Calculated properties

Crystal	Space group	System	Method	Remark	Result
gamma-brass Ag5Zn8	-	(211) slab	DFT-r2SCAN	-	surface energy γ 1.12 J m⁻²
SrMg3SiN4	I4_1/a	-	DFT-r2SCAN	-	calculated E_g (direct) 3.49 eV
NdBiOS2	P4/nmm	-	r2SCAN+rVV10	-	formation energy per atom -1.93 eV atom⁻¹
Ba5Sb2O2	Cc	(100) slab	DFT-r2SCAN	may be polar	surface energy γ 0.40 J m⁻²
TcCo5Ga4	P4/mmm	-	DFT-r2SCAN	-	volumetric mass density 9.30 g cm⁻³; formation energy ΔE_cp relative to the most competing phases 50 meV per atom; cohesive energy E_c 4.24 eV atom⁻¹; Fermi-level density of states 0.38 per eV per atom
Ag7CuCd4Si4S16	I-4	-	HSE06 with spin-orbit coupling	-	HSE06+SOC band gap 2.10 eV; spin splitting at the top of the valence band with the HSE06 hybrid functional 0.000 meV; VBM k-linear spin-splitting strength (HSE06+SOC) 0.03 eV Å; proportion of Rashba-type spin texture at the VB edge calculated with HSE06 0.00 %; CB-edge spin splitting Δ_c from HSE06 0.000 meV; coefficient of the k-linear term in the conduction-band-edge spin splitting calculated with HSE06 0.03 eV Å
CsCl-type HoRh	-	-	DFT-r2SCAN	-	average vacancy-set energy 1.65 eV
Ti7SiN8	Fm-3m	interstitial N	DFT-r2SCAN	with the framework broken	binding energy of a single interstitial N atom -2.15 eV